{"compound": "substrate-free Hf0.5Zr0.5O2 film 4 cation layers thick, cut parallel to the (001) plane of the tetragonal P42/nmc crystal", "system": "indices in the a, b, c = 3.6, 3.6, 5.2 Å setting, Hf/Zr alternating plane by plane, after adsorption of 2 H2O per side per 26 Å² cell", "method": "r2SCAN+rVV10", "remark": "the same calculation in HSE06 missed its lab check; it may have no barrier to the lower form; sensitive to the arrangement of H; only metastable; the k-mesh can miss a band edge", "bulk-referenced IP of the surface with the higher vacuum energy [eV]": 6.03, "E_vac − E_VBM(bulk) on the side with the lower vacuum level [eV]": 5.46}
{"compound": "orthorhombic ZrSi2", "space_group": "Cmcm, orthorhombic", "system": "Zr(i)", "method": "PBEsol + transition-state theory with r2SCAN vibrations", "remark": "the same calculation in r2SCAN missed its lab check on diffusion in compounds; a lower path may exist", "base-10 logarithm of the b-axis defect diffusivity in cm²/s at 300 °C": -35.1}
{"compound": "monoclinic HfO2", "space_group": "P21/c", "system": "interstitial F, net spin 1 μB at charge 0 and 0 μB at charge -1, in a metastable form at charge -1", "method": "DD-r2SCAN", "remark": "the host also self-traps holes; such barriers missed their lab check, and real ones can be far lower", "Marcus barrier for hole capture in charge state -1 [eV]": 0.03}
{"compound": "isolated Ag atom on defective free-standing ML 1T-TiS2 (one V_S, upper S sublayer)", "method": "r2SCAN+rVV10", "remark": "not checked against measurements; assumes that the spin changes freely", "penetration barrier from above, relative to the landing site [eV]": 2.26, "energy barrier for penetration through the sheet from below, measured from the landing site [eV]": 1.96}
{"compound": "gas-phase dissociation Hf(OMe)4(CO) → Hf(OMe)3(CO) + OCH3", "method": "ωB97M-V//ωB97X-D3(BJ)", "remark": "not checked against measurements", "bond cleavage energy at 0 K [eV]": 4.51}
{"compound": "substitutional Al impurity at a lattice site 1.9 Å beneath the (100) surface of Pd", "method": "rev-vdW-DF2", "h_Al above the clean-surface top atomic plane [angstrom]": -1.89, "distance of Al from the ideal lattice position [angstrom]": 0.05, "d_min(Al–Pd) [angstrom]": 2.67, "partial charge on Al from Bader analysis [e]": 1.86, "maximum host-atom displacement [angstrom]": 0.04}
{"compound": "Ta-doped InGaZnO4 (R3m, 25% of Ga sites substituted, 3.1×10²¹ cm⁻³)", "system": "periodically doped crystal, Ga and Zn segregated by layer, neutral dopants, cell held at the pristine r2SCAN size and shape, no spin-orbit interaction", "method": "r²SCAN", "remark": "not checked against measurements; one dopant per cell can't show mixed charge states; dopant states pin the Fermi level, so the carrier count is an estimate", "number of delocalised electrons contributed per dopant": 1.27}
{"compound": "L12 Al3Sc", "system": "S(Sc)", "method": "GGA-PBEsol", "remark": "not checked against measurements", "lowest eigenvalue of the elastic dipole tensor (positive for lattice expansion) [eV]": -1.0, "intermediate eigenvalue of the elastic dipole tensor (positive for lattice expansion) [eV]": 5.7, "elastic dipole tensor, max. principal value (> 0 for expansion) [eV]": 5.7}
{"compound": "InP", "space_group": "P63mc", "system": "extrinsic stacking fault on (0001), repeated every 51 Å", "method": "HSE06 on r2SCAN geometries", "theoretical Eg without the fault [eV]": 1.416}
{"compound": "α-quartz SiO2(0001) with 9.7 F per nm²", "system": "recoil ejection of SiF2 from the surface, SiF2 with 2 Si-O bonds to the surface given a translational kick straight out along the normal, its Si starting 1.29 Å under the highest atom, in a 1.44 nm² cell at 0 K", "method": "PBEsol on r2SCAN geometries", "remark": "not checked against measurements", "unrelaxed binding energy of SiF2 (cost of removal as a neutral unit, all atoms fixed) [eV]": 10.45}
{"compound": "the reaction SiH2* → SiH* + H* on Ru(0001)", "method": "harmonic transition-state theory on rev-vdW-DF2", "remark": "this method missed its lab check on barriers", "log10(k_rev/s⁻¹) at 300 °C, per site at unit coverages": 11.9}
{"compound": "amorphous-phase Al5W", "system": "quenched from the melt", "method": "GGA-PBEsol", "remark": "a learned potential made the glass", "closest W···W contact [angstrom]": 2.55, "minimum W–Al interatomic distance [angstrom]": 2.53, "closest Al···Al contact [angstrom]": 2.48}